Ti₂MoN₃ (#164) by GGA-PBEsol (remark: doubtful: it includes the strain energy of another functional's geometry) → ΔHf -1.64 eV per atom
YAgOTe (#156) by LAK (remark: doubtful: it includes the strain energy of another functional's geometry) → ΔHf -1.47 eV per atom
SiSn (#119) by GGA-PBE → ΔHf 0.37 eV per atom
CaHf₂O₅ (#63) by DFT-LDA → ΔHf -3.83 eV per atom
PdNi₂ (#71) by MACE-MPA-0 (machine-learned potential) → ΔHf 0.04 eV per atom
Cd₂InPO₂ (#139) by r²SCAN (remark: doubtful: it includes the strain energy of another functional's geometry) → ΔHf -0.66 eV per atom
RuNi4Si10 (R-3m) by GGA-PBEsol → ΔHf -0.44 eV per atom
CdSnSi₂O₆ (#15) by optB88-vdW (remark: doubtful: it includes the strain energy of another functional's geometry) → ΔHf -2.25 eV per atom
Al4AsSb3 (Amm2) by GGA-PBEsol → ΔHf -0.18 eV per atom
W₂S₃Se (#187), ordered P6̄m2 structure with 20% unlike-atom pairs by r²SCAN (remark: doubtful: it includes the strain energy of another functional's geometry) → ΔHf -0.82 eV per atom
KMnZr₂F₁₁ (#2) by PBE+U → ΔHf -3.79 eV per atom
Zr4S2Se3Te3 (P3m1) by DFT-LDA (remark: doubtful: it includes the strain energy of another functional's geometry) → ΔHf -1.09 eV per atom
InB₃N₄ (#215) by rSCAN → ΔHf -0.31 eV per atom
Nb₂W₃C₂N₃ (#187) by SCAN (remark: doubtful: it includes the strain energy of another functional's geometry) → ΔHf -0.48 eV per atom
Hf4TiN5 (R-3m) by SevenNet-l3i5 (machine-learned potential) → ΔHf -1.77 eV per atom
TiRu3Al6 (Amm2) by GGA-PBE (remark: doubtful: it includes the strain energy of another functional's geometry) → ΔHf -0.53 eV per atom
Mo₂Co (#225) by GGA-PBE (remark: doubtful: it includes the strain energy of another functional's geometry) → ΔHf 0.66 eV per atom
NbSnTe₄ (#156) by rVV10 → ΔHf -0.14 eV per atom
InVC₂ (#160) by LAK (remark: doubtful: it includes the strain energy of another functional's geometry) → ΔHf 0.50 eV per atom
In₂GaAlN₄ (#6) by PBE+D3(BJ) (remark: doubtful: it includes the strain energy of another functional's geometry) → ΔHf -0.49 eV per atom
BeLa₂Sb₂S (#187) by PET-OMat-S (machine-learned potential) → ΔHf -0.66 eV per atom
HfTi₃Si₄ (#6) by PET-MAD-S 1.6 (machine-learned potential) → ΔHf -0.81 eV per atom
PbGe₇ (#25) by PBE+rVV10L (remark: doubtful: it includes the strain energy of another functional's geometry) → ΔHf 0.10 eV per atom
InAl₂BSb₄ (#156) by MS2 (remark: doubtful: it includes the strain energy of another functional's geometry) → ΔHf 0.15 eV per atom
SrPCl (I4mm) by MACE-MPA-0 (machine-learned potential) → ΔHf -0.95 eV per atom
Mg₂Zn₃O₅ (#44) by AM05 → ΔHf -1.90 eV per atom
NaAgCl2 (P4/mmm) by PET-OMat-S (machine-learned potential) → ΔHf -1.27 eV per atom
TiGeSi2O8 (Imm2) by r²SCAN → ΔHf -2.70 eV per atom
Al₅PAs₂Sb₂ (#8) by DFT-LDA → ΔHf -0.37 eV per atom
BiSbSe₃ (#8) by PET-OMat-S+D3(BJ) (machine-learned potential) → ΔHf -0.34 eV per atom
Mg2CdZnO4 (P4mm) by PBE+D2 → ΔHf -1.93 eV per atom
KBa₂Ta₃O₉ (#164) by MACE-MPA-0 (machine-learned potential) → ΔHf -2.96 eV per atom